DFT results

Formula & Case & Functional & Net spin on the atom (in its Voronoi cell) [electrons] \\
\hline
beta-silicon nitride & boron–phosphorus complex (B$_{\mathrm{Si}}$–P$_{\mathrm{Si}}$), charge +1, spin 1/2, about C1 symmetry, nucleus: Si with 4 N at 1.71 to 1.82 Å, 1.82 Å from the atom with the most spin & PBEsol on HSE06 geometries & 0.002 \\